First-principles data

melt-quenched amorphous Ge–As–Se (20 at.% Ge, 46 at.% As and 34 at.% Se) was studied in r2SCAN+rVV10 (remark: a learned potential made the glass; its conductivities tend to be high), where its Cahill-Watson-Pohl minimum thermal conductivity at T = 300 K equals 0.33 W m-1 K-1, its high-T Cahill-Watson-Pohl minimum thermal conductivity equals 0.33 W m-1 K-1, its P-wave velocity VP equals 2.59 km s⁻¹ and its shear sound velocity equals 1.44 km s⁻¹. Within r2SCAN+rVV10, melt-quenched amorphous Si–S (29 at.% Si and 71 at.% S) (remark: a learned potential made the glass; its conductivities tend to be high) is found to have a Cahill-Watson-Pohl minimum thermal conductivity at T = 300 K of 0.31 W m-1 K-1, a high-T Cahill-Watson-Pohl minimum thermal conductivity of 0.32 W m-1 K-1, a P-wave velocity VP of 2.61 km s⁻¹ and a shear sound velocity of 1.39 km s⁻¹.